First-principles data

BuPO3H2 adsorbed on bare Co(0001) (undissociated, 0.68 molecules/nm²) was studied in r2SCAN+rVV10 (remark: this method missed its lab check), where its electronic adsorption energy ΔE_ads, exothermic negative equals -1.75 eV.

Hf(OEt)4 adsorbed on amorphous SiO2 with 2.1 OSiMe3 and 2.1 OH per nm² (undissociated, 0.69 molecules/nm²) was studied in r2SCAN+rVV10 (remark: one small patch, and a learned potential made the glass; the surface is metastable, as it has a lower form), where its distortion energy of the surface on adsorption equals 0.27 eV, its adsorbate preparation energy equals 0.48 eV, its interaction energy of the deformed adsorbate and surface equals -2.10 eV and its Ec^nl contribution to E_ads equals -1.02 eV.

Within LAK on r2SCAN geometries, a Zn atom (neighbours O at 1.95, 1.99, 2.04 and 2.09 Å; nearest metal Zn at 2.80 Å; 2.08 Å from the defect) at an O vacancy (charge +1; the missing O was bonded to 2 In and 1 Zn; nearest metals In at 2.0 Å, Zn at 2.1 Å, In at 2.2 Å, In at 3.1 Å and In at 3.3 Å) in amorphous In-Zn-O with In:Zn = 1:1 (remark: not checked against measurements; a learned potential made the glass; it may ionize in a larger cell; the isotropic part lacks core polarization; this form is never the stable one in HSE06) is found to have an A_iso(⁶⁷Zn) of 10.6 MHz, a principal value of A(⁶⁷Zn) with the smallest magnitude of 8.0 MHz, a principal value of A(⁶⁷Zn) with the second-largest magnitude of 8.6 MHz and a ⁶⁷Zn HFC tensor principal value of greatest magnitude of 15.3 MHz.

Within DD-r2SCAN, a pair made of a H interstitial defect and substitutional Se in Si (spin-polarized, total moment 0 μB at charge state +1 and 1 μB at charge state 0) (remark: depends on the cell's size; such barriers missed their lab check, and real ones can be far lower) is found to have an electron capture barrier from Marcus theory (initial charge state +1) of 0.03 eV.

An Al-on-Ta substitution in CTa₂ (space group P3̄m1) (chemical-potential range limited by precipitation of the pure elements or by vacancies forming spontaneously, without other compounds as competing phases) was studied in r2SCAN (remark: not checked against measurements), where its dissolution energy of Al from bulk Al (Ta-rich) equals 1.72 eV and its dissolution energy of Al from bulk Al (C-rich) equals 0.62 eV.

A pair made of a Si-on-In substitution and a N-on-O substitution in bixbyite In₂O₃ (space group Ia3̄) (charge +3, C1 symmetry, local vibrational mode: the 4th highest of 6, mostly of atoms other than the defect's N and Si) was studied in r2SCAN (remark: its lab check passed, but had no case like this), where its wave number within the harmonic approximation equals 681 cm-1 and its harmonic LVM frequency (defect nitrogen as ¹⁵N instead of ¹⁴N) equals 680 cm-1.

N/Ti-terminated TiN(100) with adsorbed TiH was studied in RPBE//rev-vdW-DF2 (remark: the same calculation in rev-vdW-DF2 missed its lab check), where its reaction energy for formation from Ti(s) and H₂(g) equals 1.79 eV.

Within HSE06 on r2SCAN geometries, an In atom (bonded to 5 O; 3.98 Å from the defect) at interstitial H (charge +1; as a hydroxyl; nearest metals Ga at 2.3 Å, Zn at 2.4 Å, Ga at 2.8 Å, In at 3.1 Å and Zn at 3.2 Å) in amorphous In-Ga-Zn-O (In:Ga:Zn = 4:2:3) (remark: such values missed their lab check, which had only other elements; a learned potential made the glass) is found to have a QCC C_Q for In-115 of 169 MHz.

Within B2GP-PLYP-D3(BJ)//ωB97X-D3(BJ), the gas-phase ion-pair formation e⁻ + RuCpMe → RuCp⁺ + CH3⁻ + e⁻ (remark: not checked against measurements) is found to have an Eth (thermochemical, 0 K) of 8.61 eV.

Within r2SCAN on HSE06 geometries, a Ru-on-Hf substitution in monoclinic HfO₂ (space group P2₁/c) (charge -3, spin 1/2, about C1 symmetry, nucleus: O with 3 Hf at 2.05 to 2.15 Å, 3.11 Å from the atom with the most spin) (remark: this charge is never the stable one) is found to have an oxygen-17 quadrupole coupling constant (QCC) of -0.62 MHz and a Voronoi spin population of the atom of 0.024 electrons.

Zn and Ge co-doped wurtzite AlN (25% and 25% of cation sites, respectively) (σ = 0, monodomain, single SQS configuration, Al₂₄Zn₁₂Ge₁₂N₄₈) was studied in r2SCAN (remark: not checked against measurements), where its elastic constant C11 equals 350 GPa, its elastic constant C12 equals 127 GPa, its elastic constant C13 equals 97 GPa, its elastic constant C33 equals 377 GPa and its elastic constant C44 equals 98 GPa.

a suspended 8-cation-layer-thick TiO₂ membrane cut parallel to the (100) plane of anatase (I41/amd) ((2×1) cell, 7 H₂O(ads)/72 Å² on each side) was studied in r2SCAN+rVV10 (remark: the same calculation in HSE06 missed its lab check; some molecules are loosely bound and turn easily; sensitive to the arrangement of H; the k-mesh can miss a band edge), where its ionization energy (IE) from the bulk VBM to the mean vacuum level of the two faces equals 6.63 eV.